DFT results

When Sn16ICl8F55 (space group P4mm, No. 99) is calculated with HSE06 hybrid DFT, the calculated band gap is 2.61 eV. When PtSc2 (space group Pnma, No. 62) is calculated with r2SCAN meta-GGA, the bulk modulus is 97 GPa. We ran r²SCAN+U on K2MoCl6 (space group I4/mmm) and found that its density is 2.64 g/cm³ and its energy above competing phases is -42 meV/atom. When ReFeB (space group Pnma) (no spin) is calculated with r2SCAN meta-GGA, the formation energy is -0.10 eV/atom.